We ran MACE-MPA-0 (machine-learned potential) on Co1 Fe5 Ni2 (No. 139) (ε_biax = +1% in the (001) plane) and found that its E_strain is 1.181 meV per atom and its mean in-plane stress σ_∥ (positive = tensile) is 1.557 GPa. We ran SevenNet-0 (machine-learned potential) on ZrRh6Al (P4/mmm) (+1% biaxial strain in the (001) plane) and found that its E_strain is 1.006 meV per atom and its mean in-plane stress σ_∥ (positive = tensile) is 1.057 GPa. When Fe11Si (Cmmm) (no spin) is calculated with DFT (PBEsol), the electronic DOS in a window of about ±0.4 eV centered on the Fermi energy is 1.583 states/eV per atom and the relative energy vs. the run started from ferromagnetic order is 80.09 meV per Fe atom. When Bi1 Hf4 Ni4 Sb3 (No. 11) is calculated with HSE06+D3(BJ), the electronic DOS in a window of about ±0.4 eV centered on the Fermi energy is 0.444 states/eV per atom. When Ca1 O6 Se1 Sn1 (No. 149) is calculated with SevenNet-l3i5 (machine-learned potential) (remark: without LO-TO splitting), the highest Γ-point phonon frequency is 643 1/cm. When Ag3 P11 (No. 8) (ε_biax = +2% in the (100) plane) is calculated with hybrid DFT (HSE06), the calculated E_g^dir is 1.885 eV and the median optical excitation energy is 4.812 eV. When ordered Sr2InCu3Sn1.5Ge2.5 (No. 42) is calculated with DFT (PBEsol), the volume is 21 Å³/atom. We ran PET-OMAD-S (machine-learned potential) on AgCuCoSn (Pmmm) and found that its volume is 14 Å³/atom. We ran PBEsol+DMFT on As1 C3 Ti4 (No. 166) and found that its calculated E_g is 0.0 eV. When Al5 N6 Tl1 Zr12 (No. 189) is calculated with vdW-DF2 (remark: doubtful: it includes the strain energy of another functional's geometry), the enthalpy of formation is -1.0 eV atom⁻¹. We ran MACE-MPA-0 (machine-learned potential) on FeSnNi6 (P4/mmm) and found that its enthalpy of formation is -0.1 eV atom⁻¹. We ran DFT (PBEsol) on ordered ZrPtS3.5Se0.5 (No. 8) (under an applied pressure of 4 GPa) and found that its volume is 19 Å³/atom. When Ac1 Cs1 Se2 (No. 194) is calculated with SevenNet-l3i5 (machine-learned potential), the volume is 39 Å³/atom. We ran hybrid DFT (HSE06) on Al4 Cu1 Ir3 (No. 139) (I4/mmm atomic arrangement with 50% mixed pairs) (remark: doubtful: it includes the strain energy of another functional's geometry) and found that its enthalpy of formation is -0.9 eV atom⁻¹. When Cu2 Si2 Sr1 (No. 139) (under an applied pressure of 16 GPa) is calculated with PBEsol+SOC, the electronic DOS in a window of about ±0.2 eV centered on the Fermi energy is 0.301 states/eV per atom. We ran OFR2 on ordered Ta0.5Nb0.5Ir3 (No. 187) and found that its electronic DOS in a window of about ±0.2 eV centered on the Fermi energy is 0.352 states/eV per atom. When MgMnCo2 (R-3m) is calculated with HSEsol (remark: doubtful), the volume is 15 Å³/atom. When CuAl2-type dichromium boride (ε_biax = -1% in the (001) plane) is calculated with DFT (r2SCAN), the cell length a is 5.057 Å, the c-axis lattice parameter is 4.278 Å, the ρ_calc is 6.969 g/cm³, the mean nearest-neighbor separation is 2.159 Å, the shortest center-to-vertex distance in the B coordination polyhedron is 2.139 Å and the longest B–neighbour distance in the first coordination sphere is 2.169 Å. When unstrained Cr2B (CuAl2 type, I4/mcm) is measured, a = 5.18, c = 4.316 Å and the density is 6.53 g/cm³ (theoretical (X-ray) density). We ran hybrid DFT (HSE06) on Bi1 In1 Se6 Zn3 (No. 146) and found that its calculated E_g is 1.9 eV. We ran hybrid DFT (HSE06) on wurtz-stannite Cu2FeSiS4 (90° spin spiral) and found that its calculated E_g is 2.3 eV. We ran DFT (PBEsol) on Ga2 In2 N7 Sc3 (No. 107) and found that its volume is 11 Å³/atom. When RbKMg2BiSb (Aem2) is calculated with hybrid DFT (HSE06), the volume is 34 Å³/atom. When Mg2AlSi2 (Immm) is calculated with N12-SX, the calculated E_g is 0.0 eV. We ran DFT (r2SCAN) on Ga2Sc3N5 (C2/m) (+1% biaxial strain in the (010) plane) and found that its harmonic average of the effective mass of holes over crystal directions is 0.480 mₑ, its E_strain is 2.565 meV per atom and its mean in-plane stress σ_∥ (positive = tensile) is 3.950 GPa. We ran DFT (r2SCAN) on O6 Ru1 Sr2 Ti1 (No. 139) and found that its electronic DOS in a window of about ±0.4 eV centered on the Fermi energy is 0.216 states/eV per atom, its spin polarisation in the vicinity of the Fermi level is -97.66 % and its maximum atom-resolved spin moment is 1.248 Bohr magnetons. We ran hybrid DFT (HSE06) on RbIBr2 (R-3m) and found that its calculated E_g^dir is 3.277 eV. We ran MACE-MPA-0 (machine-learned potential) on As2 Ni4 Sc1 (No. 136) and found that its volume is 14 Å³/atom. When Ag1 Al1 Ge1 O4 (No. 82) (I-4 atomic arrangement with 33% mixed pairs) is calculated with DFT (PBEsol), the volume is 14 Å³/atom. We ran r²SCAN-L on Ca2 Si1 Te4 (No. 10) and found that its electronic DOS in a window of about ±0.4 eV centered on the Fermi energy is 0.483 states/eV per atom. When Ag1 Au3 In2 Sn3 (No. 156) is calculated with rev-vdW-DF2 (remark: doubtful), the electronic DOS in a window of about ±0.2 eV centered on the Fermi energy is 0.303 states/eV per atom. When In2 Mg3 Pt2 (No. 166) is calculated with hybrid DFT (HSE06), the elastic tensor component C33 is 148.3 GPa, the elastic tensor component C44 is 24.24 GPa, the Voigt-Reuss-Hill Poisson ratio ν_VRH is 0.365, the speed of sound (longitudinal, polycrystalline) is 3.907 km s⁻¹, the isotropic aggregate V_S is 1.801 km s⁻¹ and the Debye temperature from elastic constants is 225.8 K. We ran hybrid DFT (HSE06) on Be1 Cd1 Mg1 S4 Sn1 (No. 82) and found that its ρ_calc is 3.582 g/cm³, its mean nearest-neighbor separation is 2.303 Å, its cell length a is 5.942 Å, its c-axis lattice parameter is 10.31 Å and its ⟨d⟩ from the Be site to its 4 NNs is 2.121 Å.